r2SCAN gives TiN (space group Fm-3m, no. 225) (under a constant hydrostatic pressure of 4 GPa, in shear on (110) along [1-10], other stresses relaxed, stress and strain counted from the hydrostatic state) (remark: past the first instability in r2SCAN) a d_min(Ti–N) at peak stress (neighbor pairs of the unstrained lattice) of 1.98 Å and a longest Ti-N distance at maximum stress among pairs that are neighbours in the undeformed lattice of 2.41 Å.
PBE0-D3(BJ) predicts that gaseous Ti(NMe2)3(NEt2) has a shortest Ti-N bond in the coordination sphere of the central atom of 1.900 Å, a max. Ti-N bond length (central atom to ligand) of 1.903 Å, a q_IAO of the central Ti of 1.32 e and a q(Ti) of the central atom from Bader analysis of 2.12 e.
r2SCAN+rVV10 gives one Ti atom on free-standing monolayer h-BN with a six-atom hole (one ring) whose 6 rim atoms each carry one H (at the transition state for passing through) (remark: an electronic state is unsure) a shortest Ti-N distance of 2.45 Å and an energy cost of deforming the sheet of 2.41 eV.
PBE0-D3(BJ) gives gaseous Ti(NMe2)4(NCMe) (NCMe: acetonitrile) a shortest Ti-N bond in the coordination sphere of the central atom of 1.886 Å, a max. Ti-N bond length (central atom to ligand) of 4.673 Å, a q_IAO of the central Ti of 1.32 e and a q(Ti) of the central atom from Bader analysis of 2.12 e.
PBE0-D3(BJ) gives gaseous Ti(NMe2)3(SMe) a shortest Ti-N bond in the coordination sphere of the central atom of 1.872 Å, a max. Ti-N bond length (central atom to ligand) of 1.886 Å, a Ti-S bond distance, center to ligand of 2.345 Å, a q_IAO of the central Ti of 1.24 e and a q(Ti) of the central atom from Bader analysis of 2.04 e.